{"formula": "initially bare Si(100), with buckled dimers (p(2×2)), then modified (added Cl: 10.2 per nm²)", "case": "recoil ejection of Si from the surface, kick along the outward normal to the Si atom and not to its ligands, which has 1 Si-Si and 3 Si-Cl bonds to the surface or its ligands and lies 1.03 Å below the highest atom, 1.18 nm² cell at 0 K", "xc": "DFT (r2SCAN)", "length of its Si-Si bond to the surface or its ligands (before the kick) [Å]": 2.38, "mean length of its Si-Cl bonds to the surface or its ligands (before the kick) [Å]": 2.04, "mean Bader charge of the Cl bonded to it (before the kick) [e]": -0.72}